Computed values

Within LAK ΔSCF on r2SCAN geometries, a metal with a share of the trapped electrons at an O vacancy holding one H (charge -1; with two electrons trapped on metals) in amorphous In-Ga-Zn-O (In:Ga:Zn = 2:3:1) (remark: not checked against measurements; a learned potential made the glass; without the cell's charged background, about 0.2 eV higher per unit of positive charge; some sites may ionize in a larger cell; some sites aren't minima in HSE06; some sites include a lasting rearrangement of the glass; most sites are probably less stable than at charge +1) is found to have a mean In 3d binding energy of the 6 sites bound to 3 O minus that of all In atoms in the defect-free film of -0.59 eV, a mean In 3d binding energy of the 14 sites bound to 4 O minus that of all In atoms in the defect-free film of -0.39 eV and a mean In 3d binding energy of the 3 sites bound to 5 O minus that of all In atoms in the defect-free film of -0.44 eV.
the gas-phase ligand exchange RhCl3 + GeH4 → RhHCl2 + GeH3Cl was studied in transition-state theory with Eckart tunneling on PBE0-D3(BJ)//ωB97X-D3(BJ) (remark: not checked against measurements; in ωB97M-V at 300 °C it's limited by collisions, so only an upper bound; a ground state's spin is unsure; needs a change of spin, so may be far slower; another path, which needs no crossing of spins, may set the rate; overstated, as the saddle lies below the reactants), where its log10 of the triplet-channel high-pressure limiting rate coefficient in cm³ molecule⁻¹ s⁻¹ at 100 °C equals -9.5, its log10 of the triplet-channel high-pressure limiting rate coefficient in cm³ molecule⁻¹ s⁻¹ at 200 °C equals -9.5, its log10 of the triplet-channel high-pressure limiting rate coefficient in cm³ molecule⁻¹ s⁻¹ at 300 °C equals -9.4 and its log10 of the triplet-channel high-pressure limiting rate coefficient in cm³ molecule⁻¹ s⁻¹ at 400 °C equals -9.4.
the reaction Ni(CH2CHCH2)(Cp)* → Ni(CH2CHCH2)* + (Cp)* on Ni/Si-terminated NiSi(010) (axes b < a < c) was studied in rev-vdW-DF2 (remark: this method puts whole depositions too far uphill), where its reaction energy with each species adsorbed separately equals -1.76 eV.
a regular Si atom (as a self-trapping site) near the interface of SiO2 on Si(110) (4.0 Å into the amorphous SiO2 from interface 2, at a site bonded to 4 O, Fermi level at the VBM of Si) was studied in HISS (remark: one site in one model; not checked against measurements), where its E_f(q = 0) relative to the neutral as-built site equals 0.00 eV.
Within r2SCAN+rVV10 on rescaled rev-vdW-DF2 geometries, Zr substituting for one Si atom at a depth of 3.8 Å in Co/Si-terminated CoSi2(110) (remark: the same calculation in rev-vdW-DF2 missed its lab check on pure metals) is found to have a substitutional formation energy E_form (Zr supplied by solid zirconium, Si removed to solid silicon) of 0.68 eV.
substitutional Ge on the W site in amorphous W36Si14N50 (mean over sites) was studied in PBEsol on r2SCAN geometries (remark: not checked against measurements; a learned potential made the glass; some hops end in hardly any well; only 1 site gave a value; sites were chosen for an easy hop of the host's atom), where its vacancy-assisted diffusion activation energy measured from the W self-diffusion value (difference of migration barriers, less the binding to the vacancy) equals -1.20 eV.
An O atom (bonded to 3 Hf at 1.98 to 2.20 Å; 2.4 Å from the defect's centre; 2.6 Å into the amorphous HfO2 from the interface) at an O dangling bond (backed by three Hf) (charge -1; 1.5 Å into the amorphous HfO2 from the interface) in a stack of amorphous HfO2 on monolayer MoS2 was studied in PBEsol ΔSCF on HSE06+D3(BJ) geometries (remark: atoms' shifts narrowly missed their lab check; one small model of the interface), where its O 1s chemical shift from the average binding energy in the bulk-like region of the amorphous HfO2 in the absence of the defect equals -0.60 eV, its ΔE_init(O 1s) relative to the mean binding energy inside defect-free a-HfO2 equals -0.62 eV and its final-state term in ΔEB(O 1s), taking the interior mean of the defect-free amorphous HfO2 as zero equals 0.02 eV.
Within ωB97M-V/SMD//B3LYP-D4, the aqueous oxidation of the Si-Si bond of SiF3-Si(GeH3)3 (a cluster model of SiGe) by H2O2 (3 further explicit waters, etchant at 1 mol/L, multistep oxidation) (remark: this method missed its lab check) is found to have a Gibbs free energy barrier at 25 °C (largest rise from the reactants or any preceding minimum) of 67.7 kJ mol⁻¹, a common logarithm of the transition-state theory (TST) rate per bond per second in 1 molar etchant at 25 °C of 0.9 and a decimal logarithm of the second-order Eyring rate coefficient per bond in dm³ mol⁻¹ s⁻¹ at 25 °C and infinite dilution of 0.9.
Within DFT-HSE06, a Si atom (bonded to 1 H at 1.46 Å, 2 O at 1.62 to 1.65 Å and 1 N at 1.72 Å; bonded to the added H; 1.8 Å into the amorphous SiO2 from the interface at the Si face (0001) of 4H-SiC) at an O vacancy with added 2 H (charge 0; 1.3 Å into the amorphous SiO2 from the interface at the Si face (0001) of 4H-SiC) in a stack of nitrided SiO2 on the polar faces of 4H-SiC (remark: one small model of the interface) is found to have a ground-state IAO charge of Si of 1.46 e.
An O atom (bonded to 2 In and 1 Ga at 1.80 to 2.11 Å) in indium gallium oxide (amorphous, 1 In per 2 Ga) (defect-free, quenched sample 8) was studied in DFT-r2SCAN (remark: such values missed their lab check; a learned potential made the glass), where its C_Q(¹⁷O) equals 6.09 MHz and its EFG asymmetry parameter η equals 0.19.
Within r2SCAN on HSE06 geometries, the O_C-Ga_Si complex in 4H-SiC in P63mc, hexagonal (4H polytype, charge 0, spin 1/2, on the hexagonal site of Si and the quasi-cubic site of C, about C1 symmetry, nucleus: Ga with 3 C at 1.96 Å and 1 O at 2.15 Å, part of the defect, 3.37 Å from the atom with the most spin) is found to have a ⁶⁹Ga nuclear quadrupole coupling eQV_zz/h of 84.1 MHz and a net spin within the atom's Voronoi cell of 0.034 electrons.
the silylation Pt(acac)2 + SiH2Cl2 → Pt(SiHCl2)(acac) + acacH in the gas phase (Hacac: acetylacetone (enol), acac: acetylacetonate) was studied in ωB97X-D3(BJ), where its Pt–O interatomic distance for the bond that reacts in the first reactant equals 1.99 Å, its Mayer bond order of the first reactant's reacting platinum–oxygen bond equals 1.21, its net charge on the Pt atom in reactant 1 by Hirshfeld partitioning equals 0.34 e, its length of the hydrogen–silicon bond that reacts in the second reactant equals 1.47 Å and its H-Si Mayer BO (reacting bond, reactant 2) equals 0.94.
Within r2SCAN+rVV10, a single Pt adatom at a close-packed step of Ag(100) (remark: this method missed its lab check on barriers; the adatom is metastable, as it's lower once it enters or rearranges the surface) is found to have an activation energy for adatom hopping on the upper terrace of 1.095 eV, an activation energy for adatom hopping along the foot of the step of 0.588 eV, an activation energy for hopping down over the step edge, starting at the upper edge of 1.529 eV, an EES (hopping), descent saddle relative to terrace saddle of 0.447 eV, an energy barrier for an adatom at the upper step edge to descend by exchange with a step-edge atom of 0.349 eV and a step-edge (Ehrlich–Schwoebel) barrier for interlayer exchange, descent saddle minus terrace saddle of -0.733 eV.
Within ωB97M-V/SMD//B3LYP-D4, the splitting of the Ge-Ge bond by aqueous F⁻ in the GeH2(GeH3)-GeH3 cluster representing germanium (1 further explicit water, etchant at 1 mol/L, direct path with no adduct) (remark: this method missed its lab check; with so few waters the barrier may be far off; ωB97M-V's barriers for Ge and SiGe are far above those from measured etch rates) is found to have a ΔG‡ component at 25 °C from the electronic energy in vacuum of -34.1 kJ mol⁻¹, a solvation contribution to the Gibbs free energy of activation (implicit solvent, 25 °C) of 130.0 kJ mol⁻¹, a zero-point energy contribution to the Gibbs free energy of activation at 25 °C of -10.6 kJ mol⁻¹, a thermal enthalpy contribution to ΔG‡ at 25 °C of 2.2 kJ mol⁻¹ and an activation entropy term −TΔS‡ at 25 °C of 35.7 kJ mol⁻¹.
Within DFT-r2SCAN, an In atom (bonded to 6 O; 3.01 Å from the defect) at an O vacancy with one H 4.3 Å away (charge -1; as H on metal; the missing O was bonded to 2 In and 1 Ga; the metals nearest to the vacant site are In at 1.8 Å, In at 2.0 Å, In at 2.2 Å, In at 2.3 Å and In at 3.8 Å) in indium gallium oxide (amorphous, 2 In per 1 Ga) (remark: not checked against measurements; a learned potential made the glass; it may ionize in a larger cell; metals trap two of the electrons, and in HSE06 such forms are almost never as stable as charge +1; without the cell's charged background, about 0.2 eV higher per unit of positive charge; with the core hole its sign may differ) is found to have an initial-state In 1s core-level shift (CLS) from the mean In binding energy in the defect-free film of -0.10 eV and a defect-induced initial-state shift in the In 1s binding energy of the same atom of -0.01 eV.
gaseous CoI(CO)2 (name: dicarbonyliodocobalt) was studied in binary-encounter-Bethe (BEB) theory on Hartree-Fock orbitals with an ωB97M-V threshold (remark: not checked against measurements; its ionization threshold is unsure), where its total ionization cross section at an incident electron energy of 10 eV equals 0.561 Å², its total ionization cross section at an incident electron energy of 12 eV equals 1.83 Å² and its total ionization cross section at an incident electron energy of 15 eV equals 3.59 Å².
An O atom (bonded to 2 In and 1 Ga; 3.09 Å from the defect) at an O vacancy (charge +2; the missing O was bonded to 1 In, 1 Ga and 1 Zn; nearest metals Zn at 2.7 Å, Zn at 2.7 Å, Ga at 2.8 Å, In at 3.1 Å and Ga at 3.6 Å) in amorphous In-Ga-Zn-O (In:Ga:Zn = 2:1:2) was studied in LAK on r2SCAN geometries (remark: such values missed their lab check; a learned potential made the glass; includes a lasting rearrangement of the glass; the sign means little, as η is near 1), where its C_Q(¹⁷O) equals -5.51 MHz.
Ca on Hf's site next to Zr on Hf's site in monoclinic HfO2 in P21/c (charge -1, spin 1/2, about C1 symmetry, nucleus: Hf with 7 O at 2.03 to 2.27 Å, 3.99 Å from the atom with the most spin) was studied in DFT-HSE06 (remark: this charge is never the stable one), where its net spin within the atom's Voronoi cell equals 0.006 electrons, its p-orbital spin population in the atom's PAW sphere equals 0.002 electrons and its atomic d spin population ρd (PAW sphere) equals 0.003 electrons.
The etch reaction AlF3(s) + Hdmae(g) → AlF2(dmae)(g) + HF(g) (dmae = 2-dimethylaminoethoxide) of periodic bulk crystal of AlF3 in R-3c was studied in rev-vdW-DF2//r2SCAN+rVV10 (remark: only r2SCAN+rVV10 has a lab check's verdict), where its net reaction energy per atom removed equals 2.05 eV.
Within r2SCAN with HSE06 band edges, W_Ga in ordered Ga0.875Al0.125As in F-43m, cubic (an ordered alloy, on the 4a site with 4 As neighbours at a mean 2.46 Å, in the growth that favours it most, with chemical potentials relative to the elements of 0 eV for W and -0.75 eV for Ga) (remark: the defect may not keep this charge in a larger cell; not checked against measurements) is found to have a ΔEf(q = -2) with the Fermi energy at the VBM of 6.18 eV.
The Vac_O-Si_La complex in hexagonal La2O3 (charge +3, on the O site with 6 La at 2.73 Å and the O site with 4 La at 2.37 to 2.45 Å, atom: O with 1 Si at 1.68 Å and 3 La at 2.45 to 2.51 Å, 1.7 Å from the defect) was studied in HSE06 ΔSCF on r2SCAN geometries (remark: such values missed their lab check), where its O 1s BE shift referenced to the same crystallographic site in the pristine host equals 1.68 eV and its O 1s binding energy minus its site-averaged value in the defect-free lattice equals 1.81 eV.
Within RPBE on r2SCAN geometries, iron impurity atoms dissolved in Ta4N5 in I4/m, tetragonal (rich limits set by the pure elements or spontaneous vacancies, ignoring other compounds) (remark: not checked against measurements; this route is in doubt) is found to have an equilibrium interstitial diffusion activation energy Q in the Ta-rich limit, measured from its lowest-energy site of 5.21 eV and an equilibrium interstitial diffusion activation energy Q in the N-rich limit, measured from its lowest-energy site of 5.72 eV.
the reaction CH3OH* → CH2OH* + H* on Ir(211) precovered with 9.1 CO per nm² (1.09 nm² cell) was studied in harmonic transition-state theory on rev-vdW-DF2 (remark: this method missed its lab check on clean surfaces' barriers; the layer rearranges into a higher form than its reference, and a lower one may exist), where its 300 °C reverse rate constant per site at unit coverages, log10(k/s⁻¹) equals 7.9.
Within r2SCAN+rVV10, one He atom in amorphous GeSe2 (at one cell's lowest site, centred 3.28 Å from the nearest atom of the undisturbed glass, closest contact He to Se 3.29 Å) (remark: not checked against measurements; a learned potential made the glass) is found to have an insertion energy (from the gas phase, negative when bound) of -0.02 eV and a zero-point correction to the dissolution energy of 0.02 eV.
MoO2I2 adsorbed on Mo(321) with an Al precoverage of 5.4 nm⁻² (1.11 nm² cell) was studied in RPBE//rev-vdW-DF2 (remark: the same calculation in rev-vdW-DF2 missed its lab check on clean surfaces; it may split as it lands; the clean surface was searched harder than the layer), where its E_ads − E_ads(clean surface), positive if weaker equals 1.23 eV.
An ordered monolayer of the phosphonic acid C6H7O3P (R-PO(OH)2 → RPO3H* + ½ H2, R = phenyl) on clean platinum (111) surface (5 molecules per nm², 2 per cell) was studied in optB88-vdW on rev-vdW-DF2 geometries (remark: not checked against measurements; noisy by about 0.05 eV), where its work function of the bare surface equals 5.98 eV.
Within HSE06 on r2SCAN geometries, a Ga atom (bonded to 4 O; 2.45 Å from the defect) at an O vacancy (charge +2; the missing O was bonded to 2 Ga and 2 Zn; nearest metals Ga at 2.2 Å, Zn at 2.4 Å, Ga at 2.4 Å, Zn at 2.7 Å and Zn at 2.8 Å) in gallium zinc oxide (amorphous, 2 Ga per 1 Zn) (remark: such values missed their lab check; a learned potential made the glass; the sign means little, as η is near 1) is found to have a gallium-71 quadrupolar coupling C_Q of -37.4 MHz.
Within r2SCAN+rVV10, FE PbTiO3 (tetragonal, P4mm, (001) orientation) between the Ru-terminated faces of two RuAl(001) electrodes shorted together (16 cation planes thick, ending in TiO2 below and PbO above, CsCl-type RuAl strained to fit the film, abrupt single-domain model, polarized toward the top interface, at the interface that the polarization points toward) (remark: not checked against measurements; the electrode is strained by up to 8.0%) is found to have a vertical distance between the outermost film cations and the electrode's surface plane of 2.57 Å, an interface-plane rumpling on the electrode side of 0.19 Å, an electrode Bader charge (half nearest the interface) of -1.66 e/nm², a mean Bader charge q_Bader of the film's outermost O of -1.16 e and a maximum height of the film's O atoms above its outermost cation plane of -0.40 Å.
The ligand transfer F* + HCOOH → HCOO* + HF, which hands HCOO to a top Zr atom (originally bonded to 6 F) on β-ZrF4 (-111) surface (1.80 nm² cell) was studied in ωB97M-V//r2SCAN+rVV10 (remark: not checked against measurements), where its ΔE_ads before reaction (negative if bound) equals -1.27 eV, its ΔE from separated reactants to adsorbed products, prior to desorption equals 0.31 eV and its net reaction energy including product desorption, relative to the separated reactants, for the lowest-energy surface form found equals 0.07 eV.
Randomly placed I atoms on Ta sites in Ta in Im-3m (6.0 per 100 lattice sites) was studied in DFT-PBEsol, where its DOS at EF equals 1.1 states/(eV atom).
Within DFT-r2SCAN, B diffusing interstitially in AlTa2C in P63/mmc, hexagonal (at rest B takes a site of C and pushes that atom out, at the highest saddle for diffusion within the (001) plane, B next to 3 Al and 2 Ta) is found to have a lower vibrational energy ħω of B perpendicular to the migration path (host atoms fixed) of 57 meV and a vibrational quantum of B for the higher of two modes orthogonal to the reaction coordinate (rigid host) of 91 meV.
Mg on Ga's site next to N on O's site in beta-Ga2O3 in C2/m (charge +3, at a 6-fold site of Ga and a 3-fold site of O, C1 symmetry, local vibrational mode: the highest of 2) was studied in DFT-r2SCAN, where its KE(defect N)/KE(mode) equals 0.58, its fraction of the mode's kinetic energy on one O atom 1.35 Å from the defect N atom equals 0.24 and its fraction of the mode's kinetic energy on one O atom 1.36 Å from the defect N atom equals 0.18.